Compound & Symmetry & System & Theory & Remark & Result \\
\hline
α-gallium mononitride & - & W substitutional on Ga, charge state +3, free-carrier scattering neglected, defect concentration 1 × 10²⁰ cm⁻³ & PBEsol (partly with r2SCAN force constants) + T-matrix and Boltzmann transport & the same calculation in r2SCAN missed its lab check on dopants that give free carriers; the defect's scattering is probably a little low; from a small supercell, whose images affect the defect strongly & mean phonon-defect scattering rate from the force-constant change alone (1 THz) 0.069 ns⁻¹; mean phonon-defect scattering rate from the force-constant change alone (1.5 THz) 0.37 ns⁻¹; mean phonon-defect scattering rate from the force-constant change alone (2 THz) 1.3 ns⁻¹; mean phonon-defect scattering rate from the force-constant change alone (3 THz) 7.7 ns⁻¹; mean phonon-defect scattering rate from the force-constant change alone (4 THz) 45 ns⁻¹; mean phonon-defect scattering rate from the force-constant change alone (6 THz) 82 ns⁻¹ \\
N on O's site in amorphous Ga-Zn oxide (Ga:Zn = 1:5) & - & at an O site originally bonded to Ga at 1.87 Å, Zn at 2.02 Å, Zn at 2.03 Å, Zn at 2.12 Å & DD-PBE0 & a learned potential made the glass; not checked against measurements, and a related check on crystals missed; a single hole may be bound too weakly; one site in one model & transition level below conduction band (+1/0) 1.79 eV; transition level below conduction band (0/-1) 1.51 eV; transition level above valence band (+1/0) 1.80 eV; transition level above valence band (0/-1) 2.09 eV \\
polar orthorhombic (Pca2_1) HfO$_{2}$, Al on 6.25% of cation sites, Ce on 3.12% of cation sites, compensating O vacancies on 1.56% of O sites & - & stress-free, one SQS (Hf$_{29}$Al$_{2}$CeO$_{63}$), homogeneous switching, polar layers become spacers and spacers become polar & r2SCAN+rVV10 & another path to the same state is lower & volume per cation site (at the transition state) 34.85 Å³; calculated band gap (at the transition state) 2.0 eV \\
NH$_{2}$NH* → NHNH* + H* on Ru(0001) precovered with 9.8 F/nm² & - & slab cell with a surface area of 1.02 nm² & RPBE//rev-vdW-DF2 & not checked against measurements & reaction energy (each species adsorbed separately) 1.07 eV \\
fluorinated monoclinic ZrO2(-111), with 18.0 F per nm² & - & etch step *ZrF4 + HF(g) → *ZrF4-F + H (on 1 O) (HF splitting its H-F bond), at a site with one Zr that starts bonded to O at 1.97, O at 1.99, O at 2.24, F at 2.02, F at 2.07, F at 2.16 and F at 2.36 Å, 1.33 nm² cell & rev-vdW-DF2//r2SCAN+rVV10 & not checked against measurements; the surface is metastable, as it has a lower form & adsorption energy before reaction (negative if bound) -0.62 eV \\
neutral Cl atom interacting with a neutral Ge atom in vacuum & - & lowest state found, referenced to the free atoms & scalar-relativistic PBE0 & not checked against measurements & interaction energy (1.8 Å apart) -2.337 eV; interaction energy (2 Å apart) -3.832 eV \\
amorphous multicomponent oxide with In, Ga and Zn cations in a mole ratio of 1:1:2 & - & Zn atom (bonded to 5 O; to 4 O without the defect; 1.87 Å from the defect) at an O vacancy (charge +2; the missing O was bonded to 2 Ga and 1 Zn; nearest metals Zn at 1.9 Å, Ga at 2.2 Å, Zn at 2.5 Å, Zn at 2.6 Å and Ga at 2.9 Å) & LAK on r2SCAN geometries & such values missed their lab check; a learned potential made the glass; includes a lasting rearrangement of the glass & quadrupole coupling C_Q of ⁶⁷Zn 16.9 MHz \\
aqueous cleavage of the Si-C bond of Si(OH)3-C≡CH (a cluster model of a low-k film, as made or after a plasma) by HF & - & 3 added explicit waters, c(etchant) = 1 mol/L, along the associative path & ωB97M-V/SMD//B3LYP-D4 & this method missed its lab check & electronic energy of the reactant complex relative to the separated reactants -36.3 kJ/mol; electronic energy of the first transition state relative to the separated reactants (Si-F forms and 2 H transfers) -7.5 kJ/mol; electronic energy of the intermediate relative to the separated reactants (adduct) -36.3 kJ/mol; electronic energy of the second transition state relative to the separated reactants (Si-C breaks and 2 H transfers) 18.2 kJ/mol; electronic energy of the product complex relative to the separated reactants -116.1 kJ/mol \\
β-Si$_{3}$N$_{4}$(0001) surface terminated with 6.0 NH$_{2}$ and 6.0 NH per nm² & - & band of the symmetric Mo-Cl stretch of Cl bonded to Mo (one mode per cell) at the reacting site after the step N-H* + MoCl5 → N-MoCl4* + HCl, 1.5 nm² per periodic cell & rev-vdW-DF2 & the product may have lower forms & mean length of the stretching bonds 2.355 Å \\
hexagonal Au4 In6 Rb1 & P$\bar{6}$m2, No. 187 & DFT-r2SCAN optimised crystal structure & r2SCAN with spin–orbit coupling & - & mean Fermi velocity 8.98 ×10⁵ m/s \\
4H-carborundum & - & Zn substitutional on Si, 4H polytype, charge 0, spin 1, on the hexagonal site of Si, about Cs symmetry, nucleus: Zn with 4 C at 1.96 to 2.12 Å, part of the defect, 2.12 Å from the atom with the most spin & HSE & the isotropic part lacks core polarization & principal ⁶⁷Zn hyperfine value (smallest in size) -38.0 MHz; principal ⁶⁷Zn hyperfine value (middle in size) -38.3 MHz; principal ⁶⁷Zn hyperfine value (largest in size) -56.0 MHz \\
gas-phase dissociative ionization e⁻ + TaO(OMe)2 → TaO(OMe)⁺ + OCH3 + 2 e⁻ & - & - & CCSD(T)//ωB97X-D3(BJ) & not checked against measurements & thermochemical threshold energy at 0 K 12.30 eV \\